Computed values

MN12-SX run on Ga3AlNP3 in Amm2 finished: calculated band gap = 0.37 eV
HSE06 run on WCo4 in I4/m finished: calculated band gap = 0.00 eV
HSE06+D3(BJ) run on carbon disulfide in Pnma finished: calculated band gap = 3.75 eV
r2SCAN-L run on In2S3 in R-3c finished: calculated band gap = 0.80 eV [measured: In2S3 (β, I41/amd): band gap 2.1 eV (indirect)]
r2SCAN+SOC run on CuWS4 in P2/c, at 6 GPa finished: calculated band gap = 0.00 eV
r²SCAN run on Fe8Sn in I4/mmm finished: calculated band gap = 0.00 eV
HISS run on Sc2Cu9Ga in P4/mmm finished: calculated band gap = 0.00 eV
HSE06 run on antimony in Im-3m, at 1 GPa finished: calculated band gap = 0.00 eV [measured: Sb (amorphous) at ambient pressure: band gap 0.1 eV]
r2SCAN+SOC run on VZrInAl in P4mm finished: calculated band gap = 0.00 eV
DD-RSH-CAM run on Li3BiO4 in I-43m finished: calculated band gap = 4.01 eV
AM05 run on Ru2NiAl3 in P4/mmm finished: calculated band gap = 0.00 eV
HSE06 run on Mo7Ni3 in C2/m finished: calculated band gap = 0.00 eV
r²SCAN run on CoPt4 in I4/mmm, spins alternating (001) planes finished: calculated band gap = 0.00 eV
vdW-DF run on Cu3AuS2 in R32 finished: calculated band gap = 1.32 eV
HSE06 run on copper(I) dicyanamide in Pnma, +2% biaxial strain in the (001) plane, other dimensions held (remark: doubtful: the cell isn't fully relaxed) finished: calculated band gap = 4.70 eV
HSE06 run on PtCuF4 in Immm, +1.5% uniaxial strain along [100] finished: calculated band gap = 0.00 eV
DD-r2SCANH run on InAt in Fm-3m finished: calculated band gap = 1.41 eV
r2SCAN+D3(BJ) run on Ba3GeAlSn2 in Imm2, -3% uniaxial strain along [100] finished: calculated band gap = 0.00 eV
HSE06 run on Sc3CoGa3Ge2 in P-62m, -0.75% uniaxial strain along [1-100] finished: calculated band gap = 0.00 eV
HSE06 run on CdHg5S2Se4 in P1 finished: calculated band gap = 0.27 eV
HSE03 run on VCr in Imma finished: calculated band gap = 0.00 eV
M06-2X run on Cs2Ba2AsSb in P4mm finished: calculated band gap = 3.16 eV
r²SCAN run on Hf3Pt2NiAl3 in P-62m, +1.6% uniaxial strain along [0001] finished: calculated band gap = 0.00 eV
HSE03 run on TaMnCoAl in F-43m, +0.8% biaxial strain in the (110) plane finished: calculated band gap = 1.18 eV